Calculated properties

| compound | space group | method | remark | energy of mixing from GaAl2B5N8 and GaIn2B5N8 in the Pm structure [meV/atom] |
|---|---|---|---|---|
| GaAlInB5N8 | Pm | DFT-r2SCAN | doubtful: the cell and its end members may not have kept one structure | 97.84 |